transition-state theory on rev-vdW-DF2//r2SCAN+rVV10 gives ZrCl4 adsorbed on a full inhibitor layer of (dimethylamino)trimethylsilane (bound by SiMe3(NMe2) + H* → SiC3H9* + C2H7N; 2.8 per nm²), less one molecule per cell, on a-SiO$_2$ with an OH site density of 4.1 sites/nm² (1.45 nm² surface unit cell, gas-phase pressure of 10 Pa) (remark: not checked against measurements; one patch of a glass that a learned potential made; the slab has a lower form; with estimated vibrations) a lg θ$_{eq}$ for molecular adsorption at 250 °C, with no reactions considered of -6.2. transition-state theory on r2SCAN+rVV10 predicts that MoCl5 adsorbed on a full inhibitor layer of butanal (bound by butanal → C4H7O* + ½ H2; 5.9 per nm²), less one molecule per cell, on clean Mo(110) (1.54 nm² surface unit cell, gas-phase pressure of 10 Pa) (remark: not checked against measurements; each molecule is taken to wait as the bound ion; the adsorbed precursor is ionized, so this holds only at about one per cell; with estimated vibrations) has a lg θ$_{eq}$ for molecular adsorption at 400 °C, with no reactions considered of -0.4.